AuGaBrI3 in P1, isolated sheet, layer number N = 1 | r2SCAN+D3(BJ) (remark: doubtful) | EA 3.66 eV
CsKPdH2(110) slab in I4mm, 12.0 Å thick | HLE17 | EA 1.46 eV